First-principles data

| compound | symmetry | system | functional | remark | result |
|---|---|---|---|---|---|
| PdGa2S4 | C2/m | - | rVV10 | - | electronic density of states near the Fermi level (within about 0.2 eV) 0.460 states/eV per atom; arithmetic mean of the Voigt and Reuss shear moduli 11.82 GPa; Young's modulus (Voigt–Reuss–Hill average) 32.56 GPa; Hill-averaged Poisson ratio 0.377 |
| Sn3Pb3Si2 | No. 156 | (0001) in-plane biaxial strain of +1% | r2SCAN | without LO-TO splitting | highest phonon wavenumber at q = 0 (without LO–TO splitting) 404 cm^-1 |
| MgCd2S2Se | No. 119 | (001) in-plane biaxial strain of +2.4% | r²SCAN0 | - | calculated band-gap energy 3.36 eV |
| CoAuSn4 | No. 123 | - | r2SCAN | - | ρ_calc 9.132 g/cc; ⟨d_NN⟩ 2.733 Å; unit cell dimension a 4.479 Å; lattice parameter c 6.623 Å; ⟨d_NN⟩ (Co site, 8-fold coordination) 2.706 Å |
| LiAl3As2Se2 | No. 115 | - | r2SCAN | - | total (electronic + ionic) dielectric constant 8.4 |
| Nb2B | R3m | - | SCAN | doubtful: it includes the strain energy of another functional's geometry | ΔH_f -0.24 eV atom⁻¹ |
| TaGeAs | No. 153 | - | LDA | - | electronic density of states near the Fermi level (within about 0.4 eV) 0.429 states/eV per atom; mixing enthalpy with respect to P6222 TaGe2 and P6222 TaAs2 5.326 meV per atom |
| Zr6PtCu | No. 200 | - | PBEsol | without LO-TO splitting | highest phonon wavenumber at q = 0 (without LO–TO splitting) 236 cm^-1 |
| LiScSn2O6 | No. 146 | +1.2% strain applied along the [0001] axis | HSE06 | - | frequency of the lowest Γ-point optical mode (negative values denote imaginary frequencies) 159.1 cm^-1 |
| Na2PbCdCl6 | No. 146 | +1.5% strain applied along the [1-100] axis | evGW0@PBEsol | - | calculated band-gap energy 5.55 eV |
| Bi2Sc2STe5 | No. 160 | - | HSE06 | - | calculated band-gap energy 1.08 eV |
| K2PdClBr3 | Amm2 | - | HSE06 | - | ρ_calc 3.209 g/cc; ⟨d_NN⟩ 2.652 Å; unit cell dimension a 4.325 Å; lattice constant b 10.25 Å; lattice parameter c 10.73 Å; average distance from K to its 8 nearest neighbors 3.409 Å |
| KCaBr3 | No. 63 | (001) in-plane biaxial strain of -2.25% | HSE06 | - | frequency of the lowest Γ-point optical mode (negative values denote imaginary frequencies) 39.63 cm^-1 |
| B33 ZrAl | - | - | PBEsol | - | electronic density of states near the Fermi level (within about 0.2 eV) 0.750 states/eV per atom; Fermi velocity averaged over the Fermi surface 3.881 10⁵ m/s; arithmetic mean of the Voigt and Reuss shear moduli 70.16 GPa; Young's modulus (Voigt–Reuss–Hill average) 174.6 GPa; Hill-averaged Poisson ratio 0.244; longitudinal sound speed in the polycrystalline material 6.373 km s⁻¹ |
| KLaO2 | No. 194 | - | PBEsol | without LO-TO splitting | highest phonon wavenumber at q = 0 (without LO–TO splitting) 433 cm^-1 |
| Mg2ZnCdIn2 | P-4m2 | - | HSE06 | doubtful: the cell and its end members may not have kept one structure | mixing enthalpy with respect to F-43m MgZnIn and F-43m MgCdIn -3.386 meV per atom |
| YScCS | R3m | - | optB88-vdW | - | electronic density of states near the Fermi level (within about 0.2 eV) 0.049 states/eV per atom |
| VNi6Cd | P4/mmm | - | PBEsol | without LO-TO splitting | highest phonon wavenumber at q = 0 (without LO–TO splitting) 293 cm^-1 |
| In3BN2As2 | No. 8 | - | OFR2 | - | electronic density of states near the Fermi level (within about 0.2 eV) 0.112 states/eV per atom |
| Cu2Sc2SO3 | Cm | - | PBEsol | - | calculated band-gap energy 1.23 eV |
| HfZr2O6 | No. 162 | - | MACE-MPA-0+D3(BJ) (machine-learned potential) | - | frequency of the lowest Γ-point optical mode (negative values denote imaginary frequencies) -37.53 cm^-1 |
| ordered Si0.25Ge0.75O2 | No. 81 | (001) in-plane biaxial strain of -1.2% | HSE06 | - | unit cell dimension a 4.998 Å; lattice parameter c 7.620 Å; ρ_calc 3.262 g/cc; ⟨d_NN⟩ 1.688 Å; shortest Si nearest-neighbour distance 1.622 Å; distance from silicon to the furthest atom in its first coordination sphere 1.622 Å |
| Ir2ZnGe | No. 225 | - | PBEsol | doubtful | λ 0.435 |
| RbAg2RhF6 | No. 148 | - | PBEsol | - | arithmetic mean of the Voigt and Reuss shear moduli 12.45 GPa; Young's modulus (Voigt–Reuss–Hill average) 33.81 GPa; elastic stiffness coefficient c11 72.23 GPa; elastic stiffness coefficient c12 47.75 GPa; elastic stiffness coefficient c13 28.61 GPa |
| Mg7In | No. 187 | - | r2SCAN | - | ab-plane electron-phonon resistivity at 300 K 8.535 μΩ·cm; phonon-limited electrical resistivity ρ_c at 300 K 8.484 μΩ·cm; λ 0.312; electron MFP at 300 K 15.04 nm |
| ZnGa2O4 | No. 74 | - | r²SCAN+D4 | - | ΔH_f -2.01 eV atom⁻¹ |
| TiMnCoGe | F-43m | - | PBEsol | - | mean atomic volume 11.8 Å³ per atom |
| Zn3Sn3SbP5 | No. 8 | - | r2SCAN | - | electronic density of states near the Fermi level (within about 0.4 eV) 0.098 states/eV per atom; mixing enthalpy with respect to R3m ZnSnP2 and R3m ZnSnSb2 34.86 meV per atom |
| Be3CdZn3S7 | No. 160 | - | r²SCAN+D3(BJ)-ATM | - | conduction-band effective mass 0.39 m_e |
| NaCaBN2 | No. 119 | - | PBEsol | without LO-TO splitting | highest phonon wavenumber at q = 0 (without LO–TO splitting) 1662 cm^-1 |
| Mg2C3 | No. 12 | - | PBEsol | - | mean atomic volume 10.8 Å³ per atom |
| Sn2HfSiO8 | No. 44 | - | mBEEF | - | conduction-band effective mass 0.31 m_e |